r²SCAN gives barium lanthanum telluride (BaLaTe2) in P4/mmm a mean density of states in a window of roughly ±0.4 eV centred on EF of 0.569 states/eV per atom.